DFT results

LiAcCu₂Sb₂ (space group #164) by hybrid DFT (HSE06) → theoretical energy gap including spin-orbit interaction 0.00 eV
PdPt₃Te₈ (space group #12) by hybrid DFT (HSE06) → theoretical energy gap including spin-orbit interaction 0.00 eV